Computed values

| Crystal | System | Functional | Remark | Result |
|---|---|---|---|---|
| amorphous phase of GeSe | reaction Ge-Ge + H2S → Ge-SH + H-Ge of one molecule with one Ge-Ge bond, at one 2.6 Å bond picked for a low transition state, with the attacked Ge bonded to 2 Se and 1 Ge, and the leaving Ge to 2 Se and 2 Ge at angles of 103°, 110° and 127° to the bond, before the molecule comes | r2SCAN+rVV10 | a learned potential made the glass | net atomic charge on the attacked Ge (Bader) 0.57 e; QTAIM charge of the leaving Ge atom 0.53 e |
| amorphous phase of GeO2 | reaction Ge-O + NH3 → Ge-NH2 + H-O of one molecule with one Ge-O bond, at one 1.75 Å bond picked for a low transition state, with the attacked Ge bonded to 4 O, and the leaving O to 2 Ge at an angle of 160° to the bond, before the molecule comes | r2SCAN+rVV10 | a learned potential made the glass | net atomic charge on the attacked Ge (Bader) 2.52 e; QTAIM charge of the leaving O atom -1.30 e |